When zirconium replacing silicon in 4H-SiC (P63mc) (4H structure, k site of the Si sublattice, charge state 0, n_def = 1e20 cm⁻³) is calculated with PBEsol (partly with r2SCAN force constants) + T-matrix and Boltzmann transport (remark: the same calculation in r2SCAN missed its lab check; from a small supercell, whose images affect the defect strongly), the average rate of phonon scattering by defects at 2 THz is 1.3 ns⁻¹, the average rate of phonon scattering by defects at 3 THz is 17 ns⁻¹, the average rate of phonon scattering by defects at 4 THz is 390 ns⁻¹, the average rate of phonon scattering by defects at 6 THz is 110 ns⁻¹, the average rate of phonon scattering by defects at 8 THz is 85 ns⁻¹ and the average rate of phonon scattering by defects at 12 THz is 69 ns⁻¹.